According to LDA, the neutral point defect v(In) (next to 9 In) in trigonal Co1 In8 in P31m (27-atom host supercell) has a DOS near E_F (about ±0.4 eV) of 0.610 states/eV per atom.

According to r2SCAN, the neutral point defect K(Cs) (next to 3 Bi and 6 Cs) in hexagonal ordered Cs2.5K0.5Bi in P-6m2 (32-atom host supercell) has an average outward relaxation of the first-neighbor shell around the defect of -0.055 angstrom and a maximum change in position of a host atom of 0.127 angstrom.

At the r2SCAN+rVV10 level, the point defect N(O) in pyrite-type ruthenium dioxide (site fraction 1/32) shows a DOS near E_F (about ±0.4 eV) of 0.529 states/eV per atom.

According to PBEsol, the point defect Co(Ru) in tetragonal Ir3 Ru1 in I4/mmm (site fraction 1/8) has a DOS near E_F (about ±0.4 eV) of 0.896 states/eV per atom, a spin polarisation of the electronic states near the Fermi level of -1.93 % and a largest local spin magnetic moment μ_spin of 1.330 μ_B.